Calculated properties

HSE06 on r2SCAN geometries predicts that an In atom (bonded to 4 O; to 5 O without the defect; 2.54 Å from the defect) at an O vacancy holding one H (charge +1; as H on metal; the missing O was bonded to 4 In; nearest metals In at 2.2 Å, In at 2.3 Å, In at 2.5 Å, In at 2.5 Å and Ga at 3.5 Å) in low-density amorphous InGaZnO4 (5.53 g/cm³) (remark: such values missed their lab check, which had only other elements; a learned potential made the glass) has a quadrupole coupling constant C_Q of ¹¹⁵In of 304 MHz.
ωB97M-V//r2SCAN+rVV10 with a CCSD(T) cluster correction predicts that the reaction O-H* + SiMe3(OMe) + NH3 → O-SiMe3* + MeOH + NH3 (first ligand exchange) on alpha-cristobalite SiO2 (101) surface, single silanol coverage 4.9 /nm² (surface supercell of 1.63 nm²) (remark: not checked against measurements) has a pre-reaction co-adsorption energy of both molecules, negative for binding of -1.47 eV, a reaction energy from separated reactants to separated products of -0.38 eV, a reaction energy to the adsorbed product state, referenced to the separated reactants, before desorption of -1.42 eV and an E(both gaseous products desorbed) − E(both adsorbed) of 1.04 eV.